## tetragonal rubidium strontium gold telluride RbSrAuTe (space group P4/mmm)
r²SCAN results
K$_0$: 23 GPa

## CrNb2SiO10 (space group P-4)
r²SCAN+rVV10 results
K$_0$: 63 GPa

## cubic cadmium beryllium oxide Cd$_3$BeO$_4$ (space group P-43n)
r²SCAN results
K$_0$: 143 GPa

## Cs2PdAu2 (space group Cmce)
r²SCAN+rVV10 results
K$_0$: 36 GPa

## cubic Ir-Be-Al compound IrBe$_2$Al (space group Fm-3m)
r²SCAN+rVV10 results
K$_0$: 191 GPa

## LiNiVO4 (space group P4122)
r²SCAN+rVV10 results
K$_0$: 142 GPa

## RbTlIn6Ga4O16 (space group P2/m)
r²SCAN results
K$_0$: 156 GPa

## YSc3Pt4Sb4 (space group P-43m)
r²SCAN+rVV10 results
K$_0$: 123 GPa

## monoclinic lithium beryllium oxide Li$_6$Be$_2$O$_5$ (space group C2)
r²SCAN results
K$_0$: 94 GPa

## tetragonal silver gold niobium telluride AgAu$_2$NbTe$_4$ (space group P-42m)
r²SCAN+rVV10 results
K$_0$: 30 GPa

## Li5Ti10B24 (space group P6/mmm)
r²SCAN results
K$_0$: 83 GPa

## AuGaO2 (space group R-3m)
r²SCAN results
K$_0$: 179 GPa